formula & space group & theory & result \\
\hline
intermetallic NpPd$_{8}$ & I4/mmm & DFT (r2SCAN) & volume 16.0 Å³ per atom \\
CClLaN$_{2}$ & P2$_{1}$/m & r2SCANh, of the electrons alone, at long wavelengths & birefringence 0.389; refractive index 2.057 \\